SrO (strontium oxide), (10$\bar{1}$1) thin film, ≈15 Å thick, O → Se substitution at the outermost O sites by r2SCAN meta-GGA → theoretical smallest direct gap 1.158 eV
Hf1 N2 Ta1 (#164), (10$\bar{1}$0) surface plane, 5.2 Å thick layer by HSE06 hybrid DFT → density of states within about 0.2 eV of the Fermi level 0.232 states/eV per atom